Calculated properties

With r2SCAN ΔSCF on r2SCAN+rVV10 geometries, we obtain for an O atom (in a molecule with no bond to the surface; bonded to C; accepting 2 H bonds from O) of intact adsorbed acetylacetone (enol) on α-cristobalite SiO2(101) with 4.9 Q³ silanols/nm² (adsorbed at an areal density of 0.61/nm²) (remark: its lab check passed, but had no case like this) an O 1s binding energy (referenced to the vacuum level of the adsorbate-free surface, calibrated to one measured line) of 537.83 eV, an O 1s core-level shift with respect to the substrate line of -0.14 eV, an initial-state contribution to the substrate-referenced oxygen 1s binding-energy shift of 0.35 eV and a final-state component of the O 1s CLS (referenced to the substrate line) of -0.49 eV.
Calculations on a surface O atom (bonded to 3 Hf, and to Si of the adsorbate; 1.0 Å below the adsorbate-free surface's top heavy atom) beside intact adsorbed SiH2(NHtBu)2 on OH-terminated m-HfO2(-111) (terminal OH: 2.3 nm⁻², bridging OH: 2.3 nm⁻²) (adsorbed at an areal density of 0.76/nm²) with r2SCAN ΔSCF on r2SCAN+rVV10 geometries (remark: its lab check passed, but had no case like this) yield an O 1s binding energy (referenced to the vacuum level of the adsorbate-free surface, calibrated to one measured line) of 536.02 eV, an O 1s core-level shift with respect to the substrate line of 0.82 eV, an initial-state contribution to the substrate-referenced oxygen 1s binding-energy shift of 0.47 eV and a final-state component of the O 1s CLS (referenced to the substrate line) of 0.35 eV.